{"compound": "NiCu₃Al₇", "space_group": "#160", "method": "r2SCAN", "mass per unit volume [g/cm^3]": 4.41, "E_compound − E_competing phases [meV atom⁻¹]": 25, "atomisation energy per atom [eV atom⁻¹]": 4.07, "total density of states (TDOS) at E_F [per eV per atom]": 0.27}
{"compound": "alpha-diplatinum silicide", "method": "r2SCAN+rVV10", "mass per unit volume [g/cm^3]": 15.13, "atomisation energy per atom [eV atom⁻¹]": 6.44, "total density of states (TDOS) at E_F [per eV per atom]": 0.23, "measured": "density = 15.196 g/cm³ (α, ZrH2 type, at 34 at.% Si, X-ray density)"}
{"compound": "LiNbO2", "space_group": "P63/mmc", "method": "r2SCAN", "mass per unit volume [g/cm^3]": 5.75, "E_compound − E_competing phases [meV atom⁻¹]": -116, "atomisation energy per atom [eV atom⁻¹]": 6.03}
{"compound": "CsPd₃Te₂", "space_group": "#166", "method": "r2SCAN+rVV10", "mass per unit volume [g/cm^3]": 6.68, "atomisation energy per atom [eV atom⁻¹]": 3.23, "total density of states (TDOS) at E_F [per eV per atom]": 1.105}
{"compound": "TbNi₂B₂C", "space_group": "#139", "method": "r2SCAN", "mass per unit volume [g/cm^3]": 7.96, "E_compound − E_competing phases [meV atom⁻¹]": -31, "total density of states (TDOS) at E_F [per eV per atom]": 0.53}
{"compound": "HgZr₂TiS₆", "space_group": "#156", "method": "r2SCAN", "mass per unit volume [g/cm^3]": 4.33, "E_compound − E_competing phases [meV atom⁻¹]": 36, "atomisation energy per atom [eV atom⁻¹]": 4.91, "total density of states (TDOS) at E_F [per eV per atom]": 0.11}
{"compound": "ReAlSi", "space_group": "Pnma", "method": "r2SCAN", "mass per unit volume [g/cm^3]": 9.95, "E_compound − E_competing phases [meV atom⁻¹]": 44, "atomisation energy per atom [eV atom⁻¹]": 5.70}
{"compound": "KCuO2", "space_group": "Cmcm", "method": "r2SCAN+rVV10", "mass per unit volume [g/cm^3]": 3.34, "E_compound − E_competing phases [meV atom⁻¹]": -66, "atomisation energy per atom [eV atom⁻¹]": 3.87}
{"compound": "Ba₃Mo₄Rh₂P₆", "space_group": "#139", "method": "PBE", "mass per unit volume [g/cm^3]": 6.35, "E_compound − E_competing phases [meV atom⁻¹]": 28, "atomisation energy per atom [eV atom⁻¹]": 5.00, "total density of states (TDOS) at E_F [per eV per atom]": 0.60}
{"compound": "Pr₂MgNi₂", "space_group": "#127", "method": "r2SCAN", "mass per unit volume [g/cm^3]": 6.37, "E_compound − E_competing phases [meV atom⁻¹]": -11, "total density of states (TDOS) at E_F [per eV per atom]": 0.68}
{"compound": "Mg₂Cu", "space_group": "#70", "method": "r2SCAN", "mass per unit volume [g/cm^3]": 3.50, "E_compound − E_competing phases [meV atom⁻¹]": -32, "atomisation energy per atom [eV atom⁻¹]": 2.53, "total density of states (TDOS) at E_F [per eV per atom]": 0.28}
{"compound": "La₃Lu₅Ni₈", "space_group": "#221", "method": "r2SCAN", "mass per unit volume [g/cm^3]": 9.49, "E_compound − E_competing phases [meV atom⁻¹]": 108, "atomisation energy per atom [eV atom⁻¹]": 4.70, "total density of states (TDOS) at E_F [per eV per atom]": 0.71}
{"compound": "LiCo₂Ge", "space_group": "#225", "method": "r2SCAN", "mass per unit volume [g/cm^3]": 7.61, "E_compound − E_competing phases [meV atom⁻¹]": 95, "atomisation energy per atom [eV atom⁻¹]": 3.80, "total density of states (TDOS) at E_F [per eV per atom]": 0.33}
{"compound": "Nb₂Mo₃O₁₄", "space_group": "#8", "method": "r2SCAN+rVV10", "mass per unit volume [g/cm^3]": 4.61, "E_compound − E_competing phases [meV atom⁻¹]": 29, "atomisation energy per atom [eV atom⁻¹]": 6.13}
{"compound": "Pb2CdUO6", "space_group": "P21/c", "method": "r2SCAN", "mass per unit volume [g/cm^3]": 9.28, "E_compound − E_competing phases [meV atom⁻¹]": 20, "atomisation energy per atom [eV atom⁻¹]": 5.01}
{"compound": "Sr₂FeH₆", "space_group": "#225", "method": "r2SCAN", "mass per unit volume [g/cm^3]": 3.88, "E_compound − E_competing phases [meV atom⁻¹]": -140, "atomisation energy per atom [eV atom⁻¹]": 3.05}
{"compound": "UAu2Pb", "space_group": "P4/mmm", "method": "r2SCAN", "mass per unit volume [g/cm^3]": 14.77, "E_compound − E_competing phases [meV atom⁻¹]": 122, "atomisation energy per atom [eV atom⁻¹]": 4.02, "total density of states (TDOS) at E_F [per eV per atom]": 0.55}
{"compound": "RbICl", "space_group": "I4/mmm", "method": "r2SCAN+rVV10", "mass per unit volume [g/cm^3]": 3.51, "atomisation energy per atom [eV atom⁻¹]": 2.71}
{"compound": "D022-TiGa3", "space_group": "I4/mmm", "method": "r2SCAN", "mass per unit volume [g/cm^3]": 6.91, "atomisation energy per atom [eV atom⁻¹]": 3.70, "total density of states (TDOS) at E_F [per eV per atom]": 0.328}
{"compound": "Ba₃Ta₅N₁₀", "space_group": "#8", "method": "PBE", "mass per unit volume [g/cm^3]": 8.74, "E_compound − E_competing phases [meV atom⁻¹]": 36, "atomisation energy per atom [eV atom⁻¹]": 6.54, "total density of states (TDOS) at E_F [per eV per atom]": 0.34}
{"compound": "RaHfS3", "space_group": "Pm-3m", "method": "r2SCAN+rVV10", "mass per unit volume [g/cm^3]": 6.64, "E_compound − E_competing phases [meV atom⁻¹]": -10, "atomisation energy per atom [eV atom⁻¹]": 5.65}
{"compound": "SrSc₂Cu₇", "space_group": "#166", "method": "r2SCAN", "mass per unit volume [g/cm^3]": 5.64, "atomisation energy per atom [eV atom⁻¹]": 3.79, "total density of states (TDOS) at E_F [per eV per atom]": 0.459}
{"compound": "ZrAu₂", "space_group": "#139", "method": "r2SCAN+rVV10", "mass per unit volume [g/cm^3]": 14.50, "E_compound − E_competing phases [meV atom⁻¹]": -36, "atomisation energy per atom [eV atom⁻¹]": 5.18, "total density of states (TDOS) at E_F [per eV per atom]": 0.33}
{"compound": "gadolinium oxychloride", "space_group": "#187", "method": "r2SCAN", "mass per unit volume [g/cm^3]": 6.17, "E_compound − E_competing phases [meV atom⁻¹]": 223, "atomisation energy per atom [eV atom⁻¹]": 5.88}
{"compound": "ordered CsSe₀.₅S₀.₅", "space_group": "#44", "method": "r2SCAN+rVV10", "mass per unit volume [g/cm^3]": 3.52, "E_compound − E_competing phases [meV atom⁻¹]": 38, "atomisation energy per atom [eV atom⁻¹]": 2.95}
{"compound": "Mg2RhTaO6", "space_group": "R3", "method": "r2SCAN", "mass per unit volume [g/cm^3]": 6.63, "E_compound − E_competing phases [meV atom⁻¹]": 36, "atomisation energy per atom [eV atom⁻¹]": 5.90}
{"compound": "Cs2B9C2N7", "space_group": "Amm2", "method": "r2SCAN", "mass per unit volume [g/cm^3]": 2.62, "E_compound − E_competing phases [meV atom⁻¹]": -11, "atomisation energy per atom [eV atom⁻¹]": 6.36}
{"compound": "LiMgPd", "space_group": "Pbam", "method": "r2SCAN", "mass per unit volume [g/cm^3]": 4.80, "E_compound − E_competing phases [meV atom⁻¹]": 6, "atomisation energy per atom [eV atom⁻¹]": 2.94, "total density of states (TDOS) at E_F [per eV per atom]": 0.30}
{"compound": "TbRuSi", "space_group": "P4/nmm", "method": "r2SCAN", "mass per unit volume [g/cm^3]": 8.29, "E_compound − E_competing phases [meV atom⁻¹]": -26, "total density of states (TDOS) at E_F [per eV per atom]": 0.61}
{"compound": "InTaN₂", "space_group": "#166", "method": "r2SCAN", "mass per unit volume [g/cm^3]": 9.48, "atomisation energy per atom [eV atom⁻¹]": 5.75, "total density of states (TDOS) at E_F [per eV per atom]": 0.061}
{"compound": "W3Se2Br2", "space_group": "P-1", "method": "r2SCAN+rVV10", "mass per unit volume [g/cm^3]": 9.12, "E_compound − E_competing phases [meV atom⁻¹]": 140, "atomisation energy per atom [eV atom⁻¹]": 5.15}
{"compound": "PbV₆S₈", "space_group": "#1", "method": "r2SCAN", "mass per unit volume [g/cm^3]": 4.90, "E_compound − E_competing phases [meV atom⁻¹]": 44, "atomisation energy per atom [eV atom⁻¹]": 4.80, "total density of states (TDOS) at E_F [per eV per atom]": 0.27}